{"compound": "low-temperature germanium disulphide", "space_group": "Fdd2", "method": "r2SCAN+rVV10", "calculated smallest direct gap [eV]": 2.82}
{"compound": "BaMn₄Cl₁₂", "space_group": "Im3̄", "method": "r2SCAN+U+rVV10", "elastic modulus (E) [GPa]": 46}
{"compound": "Nb₃Pd", "space_group": "Cmmm", "method": "r2SCAN, for the best-conducting or the mean polarisation", "lowest plasmon energy for the most conductive or the average polarisation [eV]": 11.98}
{"compound": "BaCd₄Ge₂", "space_group": "Cmmm", "method": "r²SCAN", "V/N [Å³/atom]": 24.0}
{"compound": "CrSnSe₃", "space_group": "R3̄", "method": "r2SCAN+rVV10", "phonon mean free path at which the normalized cumulative κL reaches 0.5 (BTE with r2SCAN, T = 300 K) [nm]": 66.9, "Γ_4ph/Γ_total of heat-carrying phonons at 300 K (r2SCAN, BTE) [%]": 9.0}
{"compound": "BaIn₂Te₄(011) surface", "space_group": "Cccm", "method": "r2SCAN+rVV10", "surface energy [J/m²]": 0.31}
{"compound": "BaLa3Se4", "space_group": "R-3m", "method": "r2SCAN+rVV10", "net magnetization [μB/atom]": 0.00}
{"compound": "RbPaO₃", "space_group": "Pm3̄m", "method": "HSE06, with r2SCAN's spin-orbit correction", "calculated energy gap of the photodiode's absorbing layer [eV]": 4.29}